Compound  System  Theory  Remark  O 1s BE (vs. E_vac of the adsorbate-free surface, one-point calibration to experiment) [eV]  ΔE_B(O 1s) relative to the substrate line [eV]
amorphous SiO₂ with 4.1 OH groups/nm²  surface O atom (bonded to Si, and to Hf of the adsorbate; accepting an H bond from O; 0.1 Å below the adsorbate-free surface's top heavy atom) beside reacted Hf(NEt2)4 (turned into C16H41HfN4 (with H from the slab, on O)), coverage = 0.34/nm2  PBEsol ΔSCF on r2SCAN+rVV10 geometries  its lab check passed, but had no case like this; one small patch, and a learned potential made the glass; the surface is metastable, as it has a lower form; other products may be lower  536.38  -1.78